Crystal, Symmetry, Case, Theory, Remark, Calculated minimum direct band gap [eV], measured
Sc₂AlF₉, "P3̄m1, #164", biaxially strained by -0.8% in the (0001) plane, LDA, -, 6.666, -
SrY₂F₈, "C2/m, #12", -1.5% [001] uniaxial strain, HLE16, -, 8.293, -
chalcopyrite AgInS₂, "I4̄2d, #122", -, HSE06, -, 1.494, "band gap 1.9 eV (chalcopyrite, 298 K, low-temperature form)"
B₄PAsSb₂, "I4̄2m, #121", biaxially strained by +1.5% in the (001) plane, r2SCAN, -, 0.868, -
ordered Sc₀.₂₅In₀.₅Al₀.₂₅N, "Cmmm, #65", pressurized to 4.5 GPa, LDA, -, 1.151, -
Ag₆TeO₆, "R3̄, #148", -, HSE06, -, 1.809, -
Cu₂ZnHfS₄, "I4̄2m, #121", -, HSE06, -, 2.404, -
Sc4Ga3N7, R3m, on the lattice of Sc4In3N7, HSE06, -, 2.349, -
BeGaAlSe₄, "I4̄, #82", biaxially strained by +0.8% in the (001) plane, r2SCAN, -, 2.270, -
ordered MnAs₁.₅P₂.₅, "P1, #1", -, HISS, -, 2.120, -
calcite-type MgCO₃, -, -, DD-r2SCANH, -, 9.908, -
SnGeSi4, I-4m2, "-2.25% biaxial strain in the (001) plane, other dimensions held", LDA, doubtful: the gap is so narrow that the bands may be crossed or inverted, 0.162, -